DFT results

methylated amorphous SiO2 (a model of SiOCH), with 2.8 Si-CH3 and 1.4 OH per nm², carrying the product of O-H* + Ru(EtCp)(NC4H4) → O-Ru(EtCp)* + pyrrole, reaction Ru(EtCp)* + H2 → RuH(EtCp)* + H* (with that H on an atom that held the fragment), 1.45 nm² cell, gas at 10 Pa by transition-state theory on optB88-vdW//r2SCAN+rVV10 (remark: not checked against measurements; one patch of a glass that a learned potential made; the product can fall back, so it assumes a further step that takes 1 s; the reference surface relaxed to a lower form; the slab may have a lower form) => log10(net TOF / s⁻¹) at 150 °C, without competing reactions -18.4, log10(net TOF / s⁻¹) at 250 °C, without competing reactions -16.8, log10(net TOF / s⁻¹) at 350 °C, without competing reactions -15.8, log10(net TOF / s⁻¹) at 450 °C, without competing reactions -15.0
Ru (0001), bare, reaction HfCp2Me2 → C12H15Hf* + H* (by C-H scission; HfCp2Me2 = bis(cyclopentadienyl)dimethylhafnium) at a full inhibitor layer of 3-hexyne (bound by hexyne → C6H9* + ½ H2; 3.2 per nm²), 1.57 nm² cell, gas at 10 Pa by transition-state theory on r2SCAN+rVV10 (remark: not checked against measurements; assumes that the H is carried off; the inhibitors move aside, over an unknown barrier; with estimated vibrations) => log10(net TOF / s⁻¹) at 150 °C, without competing reactions -25.9, log10(net TOF / s⁻¹) at 250 °C, without competing reactions -21.6, log10(net TOF / s⁻¹) at 350 °C, without competing reactions -18.6
non-crystalline HfO2 with 6.7 surface OH groups per square nanometer, reaction C8H11O2Si* + H* → C6H6 + C2H6O2Si* at a full inhibitor layer of trimethoxy(phenyl)silane (bound by SiPh(OMe)3 + H* → SiC8H11O2* + CH4O; 2.5 per nm²), 1.19 nm² cell by transition-state theory on HSE06-D3(BJ)//r2SCAN+rVV10 (remark: r2SCAN+rVV10 missed its lab check on layers' densities and losses; one patch of a glass that a learned potential made; other bonds change too; the loss may only thin the layer; with estimated vibrations) => log10(net TOF / s⁻¹) at 150 °C, without competing reactions -9.0, log10(net TOF / s⁻¹) at 250 °C, without competing reactions -4.8, log10(net TOF / s⁻¹) at 350 °C, without competing reactions -2.0, log10(net TOF / s⁻¹) at 450 °C, without competing reactions 0.1
TiN (100), bare, reaction Ru(EtCp)2 → C14H17Ru* + H* (by C-H scission, on the surface's metal atoms; Ru(EtCp)2 = bis(ethylcyclopentadienyl)ruthenium) at a full inhibitor layer of CF3C2H4SH (bound by CF3C2H4SH → C3H4SF3* + ½ H2; 5.6 per nm²), 1.78 nm² cell, gas at 10 Pa by transition-state theory on rev-vdW-DF2//r2SCAN+rVV10 (remark: not checked against measurements; from a constrained structure, not a true saddle; the final products' energy is unknown; with estimated vibrations) => log10(net TOF / s⁻¹) at 150 °C, without competing reactions -75.5, log10(net TOF / s⁻¹) at 250 °C, without competing reactions -61.3, log10(net TOF / s⁻¹) at 350 °C, without competing reactions -51.6
Cu (111), bare, reaction Co(CO)3(NO) → Co(CO)3* + NO* at a full inhibitor layer of butanethiol (bound by BuSH → C4H9S* + ½ H2; 6.1 per nm²), 1.48 nm² cell, gas at 10 Pa by transition-state theory on rev-vdW-DF2//r2SCAN+rVV10 (remark: not checked against measurements; from a constrained structure, not a true saddle; the final products' energy is unknown; the inhibitors move aside, over an unknown barrier; with estimated vibrations) => log10(net TOF / s⁻¹) at 150 °C, without competing reactions -39.9, log10(net TOF / s⁻¹) at 250 °C, without competing reactions -32.4, log10(net TOF / s⁻¹) at 350 °C, without competing reactions -27.2
W (110), bare, reaction [C2H5O]* + HfI4 → I* + [C2H5O]HfI3 at a full inhibitor layer of ethanol (bound by EtOH → C2H5O* + ½ H2; 6.7 per nm²), less one molecule per cell,, 1.48 nm² cell, gas at 10 Pa by transition-state theory on optB88-vdW//r2SCAN+rVV10 (remark: not checked against measurements; from a constrained structure, not a true saddle; the reference layer relaxed to a lower form; the separated products may be too high; the top may be a constrained point on the way into the layer; with estimated vibrations) => log10(net TOF / s⁻¹) at 250 °C, without competing reactions -16.8, log10(net TOF / s⁻¹) at 350 °C, without competing reactions -14.4
amorphous TiO2 surface with 4.1 OH per nm², after ligand-exchange chemisorption O-H* + Ru(dmpd)2 → O-Ru(dmpd)* + Hdmpd, reaction Ru(dmpd)* + H2 → RuH* + Hdmpd, 1.46 nm² cell, gas at 10 Pa by transition-state theory on HSE06-D3(BJ)//r2SCAN+rVV10 (remark: not checked against measurements; one patch of a glass that a learned potential made; the precursor's own reaction is doubtful; the product can fall back, so it assumes a further step that takes 1 s; with estimated vibrations) => log10(net TOF / s⁻¹) at 150 °C, without competing reactions -7.5, log10(net TOF / s⁻¹) at 250 °C, without competing reactions -8.3, log10(net TOF / s⁻¹) at 350 °C, without competing reactions -8.8, log10(net TOF / s⁻¹) at 450 °C, without competing reactions -9.3
wurtzite-type CoO(0001) surface with a bridging OH coverage of 5.7 nm⁻² (model of the native oxide of Co), reaction O-H* + MoO2Cl2 → O-MoO2Cl* + HCl at a full inhibitor layer of aniline (bound by aniline + OH* → C6H6N* + H2O; 3.6 per nm²), 1.40 nm² cell, gas at 10 Pa by transition-state theory on HSE06-D3(BJ)//r2SCAN+rVV10 (remark: not checked against measurements; with estimated vibrations) => log10(net TOF / s⁻¹) at 250 °C, without competing reactions 4.2, log10(net TOF / s⁻¹) at 400 °C, without competing reactions 4.2, log10(net TOF / s⁻¹) at 550 °C, without competing reactions 4.1